Calculated properties

At the DD-PBE0 on HSE06 geometries level, H at an interstitial site in Si (charge 0, spin 1/2, about D3d symmetry, nucleus: Si with 4 Si at 2.35 to 2.36 Å, 4.46 Å from the atom with the most spin, mean of 6 alike) (remark: this charge is never the stable one; probably depends on the cell's size; the isotropic part lacks core polarization) shows a Si-29 contact hyperfine constant of -9.37 MHz and an A_dip(²⁹Si) (A∥ = A_iso + 2A_dip) of -0.24 MHz.